Simulation summary

When rhombohedral Ta3V3GaGe (space group R3, no. 146) is calculated with GGA-PBEsol, the volume is 15.0 Å³ per atom.
When WTiS3Te (space group P3m1) is calculated with r2SCAN+rVV10 (remark: doubtful: it includes the strain energy of another functional's geometry), the formation energy is -0.93 eV per atom.